Simulation summary

rev-vdW-DF2 gives the reaction AlH(CH3)* → Al(CH3)* + H* on Al/Ir-terminated IrAl(110) a length of the breaking Al-H bond in the transition state of 2.97 Å, a modulus of the imaginary harmonic frequency of the transition structure on a rigid slab of 348 1/cm, a total net Bader charge of the adsorbed species in the TS geometry of 1.11 e and a zero-point energy correction to the forward activation energy of -0.06 eV. ωB97M-V//ωB97X-D3(BJ) gives the gas-phase dissociative ionization e⁻ + GeMe2(CF3) → GeMe(CF3)⁺ + CH3 + 2 e⁻ (remark: not checked against measurements) a thermodynamic threshold (T = 0 K) of 10.87 eV. r2SCAN predicts that F on O's site in amorphous In-Zn oxide (In:Zn = 1:1) (at an O site originally bonded to Zn at 1.96 Å, In at 2.09 Å, In at 2.14 Å, Zn at 2.22 Å) (remark: a learned potential made the glass; not checked against measurements; one site in one model) has a reaction energy for filling the oxygen vacancy with ½F$_{2}$ (charge state 0 → +1, Fermi level at the CBM, negative if favorable) of -5.29 eV and a reaction energy for filling the oxygen vacancy with ½F$_{2}$ (charge state +2 → +1, Fermi level at the CBM, negative if favorable) of -4.08 eV. ωB97M-V//r2SCAN+rVV10 predicts that HfBr4 adsorbed on Si(100)-(2×1), with one OH and one H on each dimer, and every OH on the same side of the row (coverage 0.85 per nm², intact) (remark: not checked against measurements) has an adsorption energy E$_{ads}$ (negative = exothermic) of -1.35 eV. r2SCAN predicts that a lithium dopant on a zinc site neighboring a silicon dopant on a gallium site (Li$_{Zn}$–Si$_{Ga}$) in IGZO (InGaZnO$_{4}$) in P2/m, monoclinic (host with row-type Ga–Zn order, defect in charge state q = 0) has an average Bader charge of 2 Ga atoms 4.3 Å from the defect center of 1.93 e and a Bader charge of one Zn atom 4.4 Å from the defect center of 1.34 e. HSE06 gives Pca21-phase HfO$_{2}$ with Ta on 12.5% and vacancies on 3.12% of the cation sites, the vacancies compensating the dopant charge (fully relaxed, one Hf$_{27}$Ta$_{4}$O$_{64}$ special quasirandom structure (SQS), single-domain, x_1 along the long axis and x_3 along P, with P referenced to fluorite) (remark: not checked against measurements) a stress-form piezoelectric constant (e33) of -1.41 C/m², a stress-form piezoelectric constant (e31) of -2.47 C/m², a stress-form piezoelectric constant (e32) of -1.82 C/m², a stress-form piezoelectric constant (e15) of -0.33 C/m² and a stress-form piezoelectric constant (e24) of 0.35 C/m². r2SCAN predicts that the rhodium interstitial (Rh$_{i}$) in 4H-silicon carbide in P6$_{3}$mc, hexagonal (spin magnetic moments of 0 and 1 μB in charge states +3 and +2, respectively) (remark: such energies were too low in their lab check) has a vertical emission energy for radiative electron capture at charge state +3 of 1.94 eV and a vertical optical ionization energy, hole to the valence band, initial charge state +3 of 0.67 eV. HSE06-D3//r2SCAN+rVV10 gives tBuCOOH adsorbed on amorphous SiO2 with 2.1 OSiMe3 and 2.1 OH per nm² (coverage 0.69 × 10¹⁴ cm⁻², molecular state) (remark: not checked against measurements; distant slab atoms move, so it may depend on the cell's size; one small patch, and a learned potential made the glass; the surface is metastable, as it has a lower form; at best metastable, as a reacted form is lower in r2SCAN+rVV10) an adsorption energy E$_{ads}$ (negative = exothermic) of -0.87 eV.